DFT results

Crystal & Symmetry & Case & Functional & Electron effective mass [m_e] \\
\hline
Cs2Na2NiPdSe4 & Pmm2 & - & AM05+U & 0.56 \\
H$_{6}$Si$_{2}$Zn & P2$_{1}$/c & - & r2SCAN+D3(BJ) & 0.50 \\
ordered MgMo$_{0.75}$W$_{0.25}$N$_{2}$ & Imm2 & -1% biaxial strain in the (001) plane & PBEsol & 0.58 \\
ordered Cs$_{0.5}$Rb$_{0.5}$LaO$_{2}$ & P$\bar{6}$m2 & -3% uniaxial strain along [1-100] & PBEsol & 0.62 \\